Calculated properties

An O atom (bonded to 1 Ga and 3 Zn; 2.99 Å from the defect) at interstitial H (charge -1; as H on metal; nearest metals Zn at 1.6 Å, Zn at 1.8 Å, Ga at 3.1 Å, Ga at 3.2 Å and Zn at 3.3 Å) in amorphous gallium-zinc oxide (1:1 Ga:Zn) was studied in HSE06 on r2SCAN geometries (remark: such values missed their lab check; a learned potential made the glass; usually not the lowest form at this charge), where its oxygen-17 quadrupolar coupling C_Q equals 2.47 MHz.
the vapor-phase silylation Ru(CH2CHCH2)2(1,5-cod) + Si2H6 → Ru(CH2CHCH2)(SiH3)(1,5-cod) + SiH3CH2CHCH2 (cod: 1,5-cyclooctadiene) was studied in ωB97M-V//ωB97X-D3(BJ) (remark: not checked against measurements; part of the path wasn't followed, so the barrier may be higher; a far lower saddle may exist), where its ΔH‡ (298 K, singlet path, vs. separated reactants) equals 108.9 kJ mol⁻¹.
Within HSE06, a Ga vacancy near the Al2SiO5/GaN(0001) interface (0.8 Å into the GaN from interface 1, the Ga face, (0001), of GaN against Al2SiO5, at a site bonded to 3 N + 1 O, Fermi level at the VBM of GaN, against α-Ga) (remark: one site in one model; the defect moves or rebonds away from this site; includes a wider rearrangement of the stack; not converged with the cell's size; a hybrid's energy for a metal is a doubtful reference; not checked against measurements) is found to have a formation energy (q = +4) of 3.29 eV, a formation energy (q = +3) of 3.37 eV and a formation energy (q = +2) of 4.86 eV.
Beryllium diffusion by exchange with a vacancy in hexagonal pentatitanium trisilicide [No. 193] (on Ti's site, paired with a vacancy of Ti) was studied in optB86b-vdW on r2SCAN geometries (remark: the same calculation in r2SCAN missed its lab check; an upper bound), where its diffusion activation energy at constant vacancy concentration equals 2.31 eV.
Within r2SCAN+rVV10, HfO2:Gd (Pca2₁, 12.5% cation-site substitution, 3.12% of O sites vacant for charge balance) ((111) film at 0% biaxial strain, one quasi-random Hf28Gd4O62 cell, single domain, axis 1 the long one and 3 along the polarization as counted from fluorite) is found to have an electronic (clamped-ion) part of the piezoelectric coefficient e33 of 0.50 C/m², a piezoelectric tensor component e33, internal-displacement contribution of -1.25 C/m² and a clamped-ion elastic stiffness constant c33 of 428 GPa.
Within HSE06, strontium on the indium site in monoclinic InAl7N8 [No. 8] (an ordered alloy) (remark: not checked against measurements) is found to have a zero-phonon line for electron capture in charge state 0 of 3.06 eV, a lattice reorganization energy λ (e⁻ capture, initial q = 0) of 0.83 eV, a ⟨ħω⟩ (e⁻ capture, initial q = 0) of 70 meV, a lower limit of the Huang-Rhys parameter for electron capture at q = 0 of 11.9, a classical electron capture barrier ΔE_b (initial charge 0) of 1.51 eV and a peak emission energy E_em for electron capture at charge 0 (if radiative) of 2.23 eV.
Within HISS, Si on Hf's site near the interface of HfO2/SiO2 on Si(001) (0.1 Å into the amorphous SiO2 from interface 3, the second interface of SiO2 with HfO2, at a site bonded to 7 O) (remark: one site in one model; shallow levels aren't counted; includes a wider rearrangement of the stack) is found to have a thermodynamically stable charge state across the entire band gap of Si of 0.00 e.
Within r2SCAN, monolayer CuLaP2S6 with a CuInP2S6-type structure (in a form that is antipolar, with alternate rows of cells reversed, on the polar form's lattice) (remark: not checked against measurements) is found to have an E − E_polar of -132.60 meV per 10-atom cell.
Within optB88-vdW//rev-vdW-DF2, the dissociation N2O* → NO* + N* on the Mo(110) surface precovered with 1.1 toluene molecules per nm² (1.75 nm² cell) (remark: the same calculation in rev-vdW-DF2 missed its lab check on clean surfaces' barriers; an adsorbed state may be short-lived; it may split as it lands; the top lies below the separated reactants or products) is found to have a forward activation barrier from the adsorbed reactant of -0.06 eV.
Cadmium on the niobium site in cubic niobium carbide [No. 225] (rich limits set by the pure elements or spontaneous vacancies, ignoring other compounds) was studied in optB86b-vdW on r2SCAN geometries (remark: not checked against measurements), where its Cd impurity formation energy in the Nb-rich limit, referenced to bulk Cd equals 4.29 eV and its Cd impurity formation energy in the C-rich limit, referenced to bulk Cd equals 4.17 eV.
Within LAK on r2SCAN geometries, an O atom (bonded to 3 Zn at 1.83 to 1.95 Å) in amorphous In-Ga-Zn-O (In:Ga:Zn = 1:3:6) (defect-free, quenched sample 8) (remark: such values missed their lab check; a learned potential made the glass) is found to have an oxygen-17 quadrupolar coupling C_Q of 4.96 MHz.
Within HSE06 ΔSCF on r2SCAN+rVV10 geometries, a Si atom (in a molecule with no bond to the surface; bonded to 3 O and C) of intact adsorbed Si(nPr)(OMe)3 on β-Si3N4(0001) slab terminated by 6.0 NH2 and 6.0 NH per square nanometer of surface (coverage 0.67 per nm²) (remark: its lab check passed, but had no case like this) is found to have a BE(Si 2p3/2) relative to E_vac of the surface prior to adsorption (single-line experimental calibration) of 106.68 eV and an E_B(Si 2p3/2) − E_B(substrate Si 2p3/2) of 2.00 eV.
Within HSE06 on r2SCAN+rVV10 geometries, orthorhombic ZrO2 (Pbcn, nonpolar) doped with 6.25 cation% La and 3.12 anion% Cl (stress-free, one quasi-random Zr30La2O62Cl2 cell) (remark: not checked against measurements) is found to have a computed energy gap (counting any defect levels) of 5.61 eV.
Within RPBE//rev-vdW-DF2, the decomposition of SiHCl3* to SiCl3* + H* over silicon-terminated NbSi2(10-12) with preadsorbed fluorine (16.3 atoms/nm²) (1.53 nm² cell) (remark: the layer has a lower arrangement that the search missed; the barrier may be too high, as the path starts above the reactants' lowest state; the surface itself rearranges; the layer rearranges into a higher form than its reference, and a lower one may exist; may include a further rebuilding of the surface) is found to have a saddle-point energy with respect to the gaseous reactant of 4.90 eV.
Within r2SCAN+rVV10 on rev-vdW-DF2 geometries, an ordered monolayer of the phosphonic acid C12H11O3P (R-PO(OH)2 → RPO3H* + H*, R = biphenyl-4-yl, H* on a surface anion) on bare wurtzite ZnO(10-10) (remark: this kind of calculation missed its lab check; at one density or more, protons moved, so the layer isn't quite the equation's product) is found to have a most stable coverage by energy per molecule (among 2.39, 2.98 and 3.98) of 2.39 molecules/nm².
Within CCSD(T)//ωB97X-D3(BJ), gaseous GaMe2(NMe3) (name: dimethyl(trimethylamine)gallium) (remark: not checked against measurements) is found to have an IP_vert of 5.81 eV, an adiabatic ionization energy of 4.72 eV, an adiabatic electron affinity EA_ad of 0.45 eV and a vertical detachment energy of the anion of 1.00 eV.